Computed values

Co₇Ga in Fm3̄m, #225, (100)-oriented surface, outermost layer 4 Co, subsurface Co₃Ga; r²SCAN; work function: 4.38 eV
BaZnBi₂ in I4/mmm, #139, (001)-oriented surface, outermost layer a half layer of Ba, subsurface 2 Bi; r2SCAN+rVV10; work function: 2.12 eV
TaNiS5 in Cmcm, (041) surface, ending in S over S (out of NiS2), TaS and S; r2SCAN+rVV10; work function: 6.25 eV
Zr5Ge3 in P63/mcm, (10-11) surface, ending in Ge over Zr; r²SCAN; work function: 3.50 eV
TiV₂C₂ in Immm, #71, (001)-oriented surface, outermost layer C, subsurface V; r²SCAN; work function: 4.36 eV
LaIr₂Ge₂ in P4/nmm, #129, (100)-oriented surface, outermost layer LaIr₂Ge₂, subsurface LaIr₂Ge₂; r²SCAN; work function: 4.02 eV
Zr₆CuO in P1̄, #2, (121)-oriented surface, outermost layer 2 Zr, subsurface Zr₂CuO; r²SCAN; work function: 3.76 eV
URh₂Ge₂ in I4/mmm, #139, (001)-oriented surface, outermost layer a half layer of U, subsurface Ge; r²SCAN; work function: 2.89 eV
Sc₅SbS₄ in Immm, #71, (001)-oriented surface, outermost layer a half layer of ScSb, subsurface S; r²SCAN; work function: 4.13 eV
MnFeSi2 in P21, (100) surface, ending in FeSi over Si; r²SCAN; work function: 4.51 eV
GdIr₂ in Fd3̄m, #227, (110)-oriented surface, outermost layer a half layer of Ir, subsurface GdIr; r²SCAN; work function: 4.14 eV
La₆Ti₃S₁₄ in P3, #143, (011̄1)-oriented surface, outermost layer LaS, subsurface LaS and S; r²SCAN; work function: 2.68 eV
Y₃Se₄ in C2/m, #12, (201)-oriented surface, outermost layer Se, subsurface Y; r2SCAN+rVV10; work function: 3.59 eV
A15 niobium-tin in Pm3̄n, #223, (100)-oriented surface, outermost layer Nb, subsurface Nb₂Sn; r²SCAN; work function: 3.63 eV
HfZrO in P2₁/c, #14, (010)-oriented surface, outermost layer 2 O, subsurface HfZr; r²SCAN; work function: 4.30 eV
Co2HfAl in Fm-3m, (111) surface, ending in half a plane of Co over Al; r²SCAN; work function: 4.10 eV
Ag₂BiS₃ in P1̄, #2, (1̄21)-oriented surface, outermost layer S (out of 3 S), subsurface 3 S; r²SCAN; work function: 5.21 eV
hexagonal zirconium monophosphide in P6₃/mmc, #194, (101̄1)-oriented surface, outermost layer Zr, subsurface P; r²SCAN; work function: 3.09 eV
ThNi₂B₂C in I4/mmm, #139, (112)-oriented surface, outermost layer B, subsurface ThNi₂C; r²SCAN; work function: 3.63 eV
Sr₃Al₂Ge₄ in C2/m, #12, (201̄)-oriented surface, outermost layer Sr, subsurface Ge; r²SCAN; work function: 3.00 eV
LiRuO₂ in Pnnm, #58, (301)-oriented surface, outermost layer LiRuO₂, subsurface LiRuO₂; r²SCAN; work function: 4.32 eV
Ca3ScAl8 in R3m, (0001) surface, ending in half a plane of Ca over Al, Ca, 3 Al and Ca; r²SCAN; work function: 3.11 eV
Ca₃Pt₄Si₄ in Immm, #71, (011)-oriented surface, outermost layer a half layer of Ca, subsurface Ca and Pt; r²SCAN; work function: 2.76 eV
La₂PdAu₃Ge₄ in P4mm, #99, (001)-oriented surface, outermost layer a half layer of La, subsurface Ge; r²SCAN; work function: 2.49 eV